First-principles data

decomposition of adsorbed Al(CH2CHCH2)(CH3)2 to adsorbed Al(CH2CHCH2)(CH3) and adsorbed CH3 on Al/Ir-terminated IrAl(110)
functional: RPBE//rev-vdW-DF2
remark: this method puts whole depositions too far uphill
reaction energy at infinite separation of the adsorbed species: -0.27 eV

AlN(10-10), with one NH2 on each top Al and one H on each top N, reaction N-AlMe(OiPr)* + N → N-AlMe(OCMe2)* + NH (hydrogen abstraction by a radical; following N-H* + AlMe2(OiPr) → N-AlMe(OiPr)* + CH4; the grafted Al is bonded to one N and one NH2 of the surface), 0.93 nm² cell
functional: RPBE//r2SCAN+rVV10
remark: not checked against measurements
reaction energy after byproduct desorption, relative to the separated reactants: 0.12 eV
energy change on going from infinitely separated reactants to surface-bound products, before any desorb: 0.10 eV
energy of desorption of the volatile reaction product: 0.02 eV

decomposition HCHO* → HCO* + H* over Al-terminated γ-TiAl(110)
functional: RPBE//rev-vdW-DF2
remark: not checked against measurements
reaction energy at infinite separation of the adsorbed species: 0.15 eV

elementary step Co(CH2CHCH2)(CO)2* + * → Co(CH2CHCH2)(CO)* + CO* on Co(0001)
functional: r2SCAN+rVV10//rev-vdW-DF2
remark: this method puts whole depositions too far uphill; its magnetic state may differ from rev-vdW-DF2's
reaction energy at infinite separation of the adsorbed species: -0.16 eV

hydroxylated wurtzite ZnO(0001) with 5.6 bridging OH/nm², reaction O-H* + GaMe3 → O-GaMe2* + CH4 (first ligand exchange), 1.08 nm² cell
functional: rev-vdW-DF2//r2SCAN+rVV10
remark: not checked against measurements; the polar slab has an unscreened field
net reaction energy including product desorption, from separated reactants to separated products: -1.87 eV
reaction energy excluding product desorption (separated reactants to adsorbed products): -1.92 eV
desorption energy of the volatile product: 0.05 eV

otherwise clean Si(001)-2×1, with its top two layers of Ge, reaction Cl* + H* → HCl(g) (recombinative desorption) at the two atoms of one dimer (Ge-Cl and Ge-H), 2.36 nm² cell
functional: RPBE//r2SCAN+rVV10
remark: not checked against measurements
reaction energy to the separated products: 1.24 eV
reaction energy to the adsorbed products, before desorption: 1.28 eV
desorption energy of the volatile product: -0.04 eV

decomposition of surface-bound CH3C(CH)CH2 to surface-bound CH3C(CH)CH and hydrogen adatom on Mo(321)
functional: rev-vdW-DF2
remark: not checked against measurements
reaction energy at infinite separation of the adsorbed species: -0.71 eV

hydroxylated monoclinic ZrO2 (-111) surface with a bridging OH density of 4.5 nm⁻², reaction MoCp2H2 → MoH(C5H5)2* + H* (MoCp2H2 = bis(cyclopentadienyl)dihydridomolybdenum), 1.33 nm² cell
functional: optB88-vdW//r2SCAN+rVV10
remark: not checked against measurements
adsorbed-product state energy with respect to the isolated reactants (with annealing of the surface): -0.20 eV

elementary step TiNF2* → TiNF* + F* at the N/Ti-terminated (100) surface of TiN
functional: rev-vdW-DF2
remark: this method puts whole depositions too far uphill
reaction energy at infinite separation of the adsorbed species: 1.21 eV

Al2O3 glass, reaction Al-O + HF → Al-F + H-O of one molecule with one Al-O bond, at one 1.74 Å bond picked as typical, with the attacked Al bonded to 4 O, and the leaving O to 3 Al at angles of 114° and 116° to the bond
functional: r2SCAN+rVV10
remark: this method missed its lab check on reaction energies; a learned potential made the glass; other bonds change too; the search is unsure in glasses with a metal; the molecule splits at another bond first; the attacked bond doesn't fully break
energy of reaction from the separated gas molecule and glass, negative when energetically favored: 0.34 eV

the reaction CH3C(O)2CHC(CH3)O* → CH3C(CH)O* + CH3C(O)O* on Ru(0001)
functional: RPBE//rev-vdW-DF2
remark: not checked against measurements
reaction energy at infinite separation of the adsorbed species: -1.66 eV

Mo(PF3)* dissociation to Mo* + PF3* over Si-terminated Mo3Si(110)
functional: rev-vdW-DF2
remark: this method puts whole depositions too far uphill
reaction energy at infinite separation of the adsorbed species: -0.04 eV

organosilicate glass (SiCOH) with 25% of its bridges as Si-CH2-Si (Si32C16O48H32 model), reaction Si-C + NH3 → Si-NH2 + H-C of one molecule with one Si-C bond, lowest found in a search over such bonds
functional: r2SCAN+rVV10
remark: this method missed its lab check on reaction energies; the glass is a bond-switching model
energy of reaction from the separated gas molecule and glass, negative when energetically favored: -0.66 eV

the reaction Ti(CH3)2Cp2* → Ti(cyclo[CCHCHCHCH])(CH3)2(Cp)* + H* on Si-terminated C49-TiSi2(021) (axes a < c < b)
functional: rev-vdW-DF2
remark: this method puts whole depositions too far uphill
reaction energy at infinite separation of the adsorbed species: -0.12 eV

reaction Ir(hfac)(CO)2* + O* → Ir(CF3C(O)CC(CF3)O)(CO)2* + OH* on Ir(111), hfac: hexafluoroacetylacetonate
functional: RPBE//rev-vdW-DF2
remark: this method puts whole depositions too far uphill
reaction energy at infinite separation of the adsorbed species: 0.05 eV

a-SiO2 with a Si-CH3 coverage of 4.1 nm⁻², reaction MoCl5 → MoCl4(CH3)* + Cl* (in which the surface's Si-C bond parts, with what it took from the surface in brackets), 1.45 nm² cell
functional: optB88-vdW//r2SCAN+rVV10
remark: not checked against measurements; may include the release of crowding strain; one patch of a glass that a learned potential made; the slab may have a lower form
ΔEr for forming the adsorbed products from the non-interacting reactants: -0.50 eV

Si(001)-(2×1):H (H-capped apart from the reacting sites, first atom dimer-bonded to one Ga), reaction Cl* + H* → HCl(g) (recombinative desorption) at neighbouring atoms of two dimers in one row (Si-Cl and Si-H), no H on Ga, 2.36 nm² cell
functional: RPBE//r2SCAN+rVV10
remark: not checked against measurements
reaction energy to the separated products: 2.68 eV
reaction energy to the adsorbed products, before desorption: 2.71 eV
desorption energy of the volatile product: -0.02 eV

surface reaction MoBr2* + H* → MoBr* + HBr* on the Si-terminated (112) surface of tetragonal MoSi2
functional: r2SCAN+rVV10//rev-vdW-DF2
remark: this method puts whole depositions too far uphill
reaction energy at infinite separation of the adsorbed species: 2.01 eV

otherwise hydrogen-covered 4H-SiC(11-20), reaction NH2* → NH* + H* (decomposition of an adsorbed fragment; the group's H moves to a surface C atom that is bonded to its site) at two bonded surface atoms (Si-NH2 and bare C), 1.07 nm² cell
functional: RPBE//r2SCAN+rVV10
remark: not checked against measurements
reaction energy ΔE: 0.41 eV

reaction Sc(Me-amd)Cp2* → Sc(cyclo[CCHCHCHCH])(Me-amd)(Cp)* + H* on Al/Sc-terminated Al3Sc(111), Me-amd: N,N'-dimethylacetamidinate
functional: rev-vdW-DF2
remark: this method puts whole depositions too far uphill
reaction energy at infinite separation of the adsorbed species: -1.11 eV

β-Si3N4(0001) surface with OH and NH densities of 6.0 and 6.0 nm⁻², respectively, reaction Ru(cymene)(chd) → Ru(cymene)* + chd (Ru(cymene)(chd) = (1,3-cyclohexadiene)(p-cymene)ruthenium), 1.50 nm² cell
functional: r2SCAN+rVV10
remark: not checked against measurements; the slab has a lower form
net reaction energy with reactants and products at infinite separation: 2.63 eV

I loss from SiIN(C(CH3)(NCH(CH3)2))(CH(CH3)2)* to give SiN(C(CH3)(NCH(CH3)2))(CH(CH3)2)* + I* on NiSi(111) (Ni/Si-terminated)
functional: rev-vdW-DF2
remark: not checked against measurements; the surface itself rearranges
reaction energy at infinite separation of the adsorbed species: -0.95 eV

formation of Al(CH3CH(CH2)CH3)2Cl* and TaCl4* from Al(CH3CH(CH2)CH3)2* and TaCl5* on the Al termination of Al3Ta(110)
functional: r2SCAN+rVV10//rev-vdW-DF2
remark: this method puts whole depositions too far uphill; a pose with a barely broken bond is lower; the program warned about an electronic state
reaction energy at infinite separation of the adsorbed species: -1.33 eV

reaction CH2C(CH)C(CH2)CH2* → CH2C(CH2)C(CH)CH* + H* on Ru/Si-terminated CsCl-type RuSi(110)
functional: optB88-vdW//rev-vdW-DF2
remark: not checked against measurements; the surface itself rearranges
reaction energy at infinite separation of the adsorbed species: 0.01 eV

CH2N* → CH2* + N* on the Al-terminated RuAl(100) surface
functional: optB88-vdW//rev-vdW-DF2
remark: not checked against measurements
reaction energy at infinite separation of the adsorbed species: 0.10 eV

Y2O3 glass, reaction Y-O + H2O → Y-OH + H-O of one molecule with one Y-O bond, at one 3.91 Å bond picked for a low transition state, with the attacked Y bonded to 5 O, and the leaving O to 3 Y at angles of 81°, 89° and 136° to the bond
functional: r2SCAN+rVV10
remark: this method missed its lab check on reaction energies; a learned potential made the glass; other bonds change too; the search is unsure in glasses with a metal; the molecule falls apart with no barrier; the attacked bond doesn't fully break; counted from a lower form of the glass
energy of reaction from the separated gas molecule and glass, negative when energetically favored: -1.26 eV

SiI2CH2CHCH2* → SiICH2CHCH2* + I* on the Si-terminated NiSi2(111) surface
functional: rev-vdW-DF2
remark: not checked against measurements
reaction energy at infinite separation of the adsorbed species: -0.34 eV

amorphous Ta2O5 with 4.7 OH per nm², reaction O-H* + MoO2Cl2 → O-MoO2Cl* + HCl at a full inhibitor layer of ethanol (bound by EtOH + OH* → C2H5O* + H2O; 4.7 per nm²), less one molecule per cell,, 1.27 nm² cell
functional: ωB97M-V//r2SCAN+rVV10
remark: not checked against measurements; one patch of a glass that a learned potential made; the slab has a lower form
net reaction energy with reactants and products at infinite separation: 0.02 eV

reaction NH2* + NH* → NH3* + N* on N-terminated ε-TaN(10-11)
functional: RPBE//rev-vdW-DF2
remark: not checked against measurements
reaction energy at infinite separation of the adsorbed species: 1.02 eV

the reaction Al(CH3)2Cl* + RhCl(CO)2* → Al(CH3)2Cl2* + Rh(CO)2* on Al/Rh-terminated RhAl(110)
functional: rev-vdW-DF2
remark: this method puts whole depositions too far uphill
reaction energy at infinite separation of the adsorbed species: -0.29 eV

Si(100)(2×1) saturated with one OH/H pair per dimer (all OH on one side of the row), reaction Mo(CO)6 → Mo(CO)5* + CO, 1.18 nm² cell
functional: HSE06-D3(BJ)//r2SCAN+rVV10
remark: not checked against measurements
ΔEr for forming the adsorbed products from the non-interacting reactants: 0.30 eV
net reaction energy with reactants and products at infinite separation: 0.49 eV
ΔE_des (gaseous product): 0.19 eV

amorphous SiBCN with 8% H (modelled as Si28B24N54C8H10), reaction Si-C + HF → Si-F + H-C of one molecule with one Si-C bond, mean over 3 typical bonds
functional: r2SCAN+rVV10
remark: this method missed its lab check on reaction energies; the glass is a bond-switching model; this glass's gap and easiest reactions may be those of defects; many such bonds gave no path
energy of reaction from the separated gas molecule and glass, negative when energetically favored: -0.19 eV